Computed values

| formula | system | theory | remark | result |
|---|---|---|---|---|
| ZnSnO3 in non-crystalline form | reaction Sn-O + NH3 → Sn-NH2 + H-O of one molecule with one Sn-O bond, at one 2.06 Å bond picked as typical, with the attacked Sn bonded to 6 O, and the leaving O to 2 Zn and 2 Sn at angles of 91°, 98° and 104° to the bond | r2SCAN on r2SCAN+rVV10 geometries | the same calculation in r2SCAN+rVV10 missed its lab check on reaction energies; a learned potential made the glass; other bonds change too; the search is unsure in glasses with a metal; the attacked bond doesn't fully break; includes a lasting rearrangement of the glass | reaction energy relative to the gas-phase molecule and the pristine glass (negative = exothermic) 1.72 eV |
| amorphous Na2Si2O5 | reaction Na-O + H2 → Na-H + H-O of one molecule with one Na-O bond, at one 2.34 Å bond picked for a low transition state and for a low product, with the attacked Na bonded to 4 O, and the leaving O to 1 Si and 3 Na at angles of 101°, 104° and 135° to the bond | PBE0-D3(BJ) on r2SCAN+rVV10 geometries | the same calculation in r2SCAN+rVV10 missed its lab check on reaction energies; a learned potential made the glass; other bonds change too; the search is unsure in glasses with a metal; the attacked bond doesn't fully break | reaction energy relative to the gas-phase molecule and the pristine glass (negative = exothermic) 0.42 eV |
| surface step AlCl2* + NiCl2* → AlCl3* + NiCl* on the aluminum-terminated (100) face of NiAl | - | RPBE//rev-vdW-DF2 | this method puts whole depositions too far uphill | ΔE_rxn (species adsorbed separately) -0.14 eV |
| reaction SiOCH(CH3)2* → CH3CH(CH3)O* + Si* on Si/Ti-terminated C54-TiSi2(131) (axes a < b < c) | - | rev-vdW-DF2 | not checked against measurements | ΔE_rxn (species adsorbed separately) -0.45 eV |
| bare Pt(111) | reaction Et* → CH2=CH2* + H* (ligand's decomposition on a metal; following C2H6 → Et* + H), 1.07 nm² cell | RPBE//r2SCAN+rVV10 | not checked against measurements; its electronic state is in doubt | energy of reaction -0.02 eV |
| the reaction CoO(EtCp)* → Co(EtCp)* + O* on Co(0001) | - | optB88-vdW//rev-vdW-DF2 | this method puts whole depositions too far uphill | ΔE_rxn (species adsorbed separately) 0.06 eV |
| bond-breaking step NH3* → NH2* + hydrogen adatom on iridium (111) with a preadsorbed CH2CHCH2 density of 2.9 nm⁻² | 1.03 nm² cell | RPBE//rev-vdW-DF2 | not checked against measurements | ΔE_rxn (species adsorbed separately) 0.08 eV |
| otherwise H-terminated Si(111) | reaction F* + H* → HF(g) (recombinative desorption) at two neighbouring top atoms (Si-F and Ge-H), 1.15 nm² cell | RPBE//r2SCAN+rVV10 | not checked against measurements; a state with two lone dangling bonds may have a lower, spin-polarized form | energy change of reaction, final state = separated products 2.65 eV |
| pristine Rh(111) surface | reaction NH2* → NH* + H* (ligand's decomposition on a metal; following NH3 → NH2* + H), 0.99 nm² cell | RPBE//r2SCAN+rVV10 | not checked against measurements; its electronic state is in doubt; r2SCAN+rVV10's magnetism here may be an artefact | energy of reaction -0.09 eV |
| CHN(CH)CH2CHN* dissociation to CHN(CH)CHCHN* + H* on the CoSi2(110) surface exposing both Co and Si | - | r2SCAN+rVV10//rev-vdW-DF2 | not checked against measurements | ΔE_rxn (species adsorbed separately) -0.12 eV |
| reaction Hf(N(CH3)2)3(NH)* → Hf(N(CH3)2)3N* + H* on Hf/N-terminated HfN(100) | - | optB88-vdW//rev-vdW-DF2 | this method puts whole depositions too far uphill | ΔE_rxn (species adsorbed separately) 0.08 eV |
| H-terminated Ge(110) with one H per top-layer Ge atom | etch step (*Ge)(*GeH)2GeH + F(g) → (*Ge)(*GeH)2Ge• + HF(g) (F• taking H), 1.36 nm² cell | r2SCAN+rVV10 | not checked against measurements | reaction energy ΔE = E(separated products) − E(separated reactants) -2.84 eV; ΔE from separated reactants to adsorbed products, prior to desorption -3.05 eV; desorption energy of the gaseous reaction product 0.21 eV |
| the reaction Al(CH3)2Cl* + CuI* → Al(CH3)2ClI* + Cu* on Al/Cu-terminated η2-CuAl(001) (axes b < c < a) | - | r2SCAN+rVV10//rev-vdW-DF2 | this method puts whole depositions too far uphill | ΔE_rxn (species adsorbed separately) 0.96 eV |
| the reaction Zr(CH3C(CH2)CH3)Cp2Cl* → ZrCp2Cl* + CH3C(CH2)CH3* on Al-terminated D023-ZrAl3(110) | - | optB88-vdW//rev-vdW-DF2 | this method puts whole depositions too far uphill | ΔE_rxn (species adsorbed separately) -0.65 eV |
| As2Se3 in non-crystalline form | reaction Se-Se + H2O → Se-OH + H-Se of one molecule with one Se-Se bond, at one 2.31 Å bond picked as typical, with the attacked Se bonded to 1 Se and 1 As, and the leaving Se to 1 Se and 1 As at an angle of 103° to the bond | PBE0-D3(BJ) on r2SCAN+rVV10 geometries | the same calculation in r2SCAN+rVV10 missed its lab check on reaction energies; a learned potential made the glass | reaction energy relative to the gas-phase molecule and the pristine glass (negative = exothermic) 1.12 eV |
| reaction TiCp2* → Ti(Cp)* + (Cp)* on Si-terminated TiSi(210) (axes b < c < a) | - | RPBE//rev-vdW-DF2 | this method puts whole depositions too far uphill; the surface itself rearranges | ΔE_rxn (species adsorbed separately) -0.49 eV |
| the reaction SiH3Cl* → SiH3* + Cl* on Ni/Si-terminated NiSi(111) precovered with 1.7 CH2CHCH2 per nm² | 1.16 nm² cell | r2SCAN+rVV10//rev-vdW-DF2 | not checked against measurements | ΔE_rxn (species adsorbed separately) -1.32 eV |
| bond-breaking step CH3CH2OH* → CH3CHOH* + hydrogen adatom on ruthenium (0001) with a preadsorbed CO density of 9.8 nm⁻² | 1.02 nm² cell | optB88-vdW//rev-vdW-DF2 | not checked against measurements; includes a transfer of charge that depends on the cell, and is probably overstated | ΔE_rxn (species adsorbed separately) 0.32 eV |
| RuCl4 + AlH2 → AlH2Cl + RuCl3 reaction with all species adsorbed on Al/Ru-terminated RuAl(110) | - | r2SCAN+rVV10//rev-vdW-DF2 | this method puts whole depositions too far uphill; the slab's lower magnetic state isn't used | ΔE_rxn (species adsorbed separately) -0.58 eV |
| CH2(ads) → CH(ads) + H(ads) on Si-terminated IrSi(011), axes b < a < c, at an Si precoverage of 7.6 nm⁻² | 1.57 nm² cell | optB88-vdW//rev-vdW-DF2 | not checked against measurements | ΔE_rxn (species adsorbed separately) -0.43 eV |
| amorphous GeS2 | reaction Ge-S + HBr → Ge-Br + H-S of one molecule with one Ge-S bond, at one 2.21 Å bond picked as typical, with the attacked Ge bonded to 4 S, and the leaving S to 2 Ge at an angle of 98° to the bond | r2SCAN on r2SCAN+rVV10 geometries | the same calculation in r2SCAN+rVV10 missed its lab check on reaction energies; a learned potential made the glass; other bonds change too | reaction energy relative to the gas-phase molecule and the pristine glass (negative = exothermic) 0.25 eV |
| bond scission in SiH4* yielding SiH3* + H* on Si-terminated Mo3Si(110) after adsorption of an additional 8.9 Si atoms nm⁻² | 1.35 nm² cell | rev-vdW-DF2 | not checked against measurements | ΔE_rxn (species adsorbed separately) -0.86 eV |
| bare (111)B face of InAs reconstructed with 2×2 periodicity | reaction Sb(CH3)3(g) → Sb(CH3)2* + CH3* (dissociative adsorption) at two atoms of one trimer (bare As and bare As), 1.92 nm² cell | rev-vdW-DF2//r2SCAN+rVV10 | not checked against measurements; other bonds change too | reaction energy from separated reactants to product 0.19 eV |
| fluorinated bixbyite In2O3(111), with 3.4 F per nm² | ligand transfer F* + Ga(NMe2)3 → NMe2* + GaF(NMe2)2, which hands NMe2 to a top In atom (originally bonded to 3 O and 3 F), 1.78 nm² cell | rev-vdW-DF2//r2SCAN+rVV10 | not checked against measurements | reaction energy ΔE = E(separated products) − E(separated reactants), lowest-energy surface structure found 0.02 eV |
| Ni(PF3)2(ads) → Ni(PF3)(ads) + PF3(ads) on Ni2Al3(10-11) with Al termination | - | optB88-vdW//rev-vdW-DF2 | this method puts whole depositions too far uphill; an adsorbate has partly split | ΔE_rxn (species adsorbed separately) -0.48 eV |
| hydroxylated α-cristobalite SiO2(101) (single silanols, 4.9 OH/nm²) | reaction O-SiH2(NEt2)* + O → O-SiH2(NEtCHMe)* + OH (hydrogen abstraction by a radical; following O-H* + SiH2(NEt2)2 → O-SiH2(NEt2)* + HNEt2; the grafted Si is bonded to one O of the surface), 1.63 nm² cell | HSE06-D3(BJ)//r2SCAN+rVV10 | not checked against measurements | reaction energy after byproduct desorption, relative to the separated reactants -0.44 eV |
| SiF3N(CH3)2* dissociation into N(CH3)2* and SiF3* on the Si/Ti-terminated Ti5Si3(0001) surface | - | r2SCAN+rVV10//rev-vdW-DF2 | not checked against measurements; run without spin, with rev-vdW-DF2's change with spin added; the program warned about an electronic state | ΔE_rxn (species adsorbed separately) -0.61 eV |
| reaction AlH(CH3)2* → Al(CH3)2* + H* on Al-terminated γ-TiAl(110) precovered with 7.3 I per nm² | 1.37 nm² cell | r2SCAN+rVV10//rev-vdW-DF2 | this method puts whole depositions too far uphill; the surface itself rearranges; the layer rearranges into a lower form than its reference; an adsorbed state may be short-lived; the layer has a lower arrangement that the search missed; the search may have missed a lower arrangement of the layer; may include a further rebuilding of the surface; the slab's lower magnetic state isn't used | ΔE_rxn (species adsorbed separately) -1.01 eV |
| the reaction SiCl2F2* → SiClF2* + Cl* on Si-terminated Mo5Si3(110) | - | RPBE//rev-vdW-DF2 | not checked against measurements | ΔE_rxn (species adsorbed separately) -0.82 eV |
| amorphous Si40O70 (SiOₓ, x = 1.75) | reaction Si-Si + HCl → Si-Cl + H-Si of one molecule with one Si-Si bond, at one 2.35 Å bond picked for a low transition state, with the attacked Si bonded to 3 O and 1 Si, and the leaving Si to 3 O and 1 Si at angles of 105°, 112° and 116° to the bond | PBE0-D3(BJ) on r2SCAN+rVV10 geometries | the same calculation in r2SCAN+rVV10 missed its lab check on reaction energies; the glass is a bond-switching model | reaction energy relative to the gas-phase molecule and the pristine glass (negative = exothermic) -0.33 eV |
| SiBr2* scission to SiBr* + Br* on Si-terminated ZrSi2 (021) (axis convention c < a < b) | - | optB88-vdW//rev-vdW-DF2 | not checked against measurements | ΔE_rxn (species adsorbed separately) -0.88 eV |
| the reaction Cu(dmap)2* → Cu(dmap)* + dmap* on Al-terminated θ-CuAl2(001) | dmap: 1-dimethylamino-2-propoxide | rev-vdW-DF2 | this method puts whole depositions too far uphill; a bond is so stretched that an adsorbate may be little more than its pieces | ΔE_rxn (species adsorbed separately) -0.98 eV |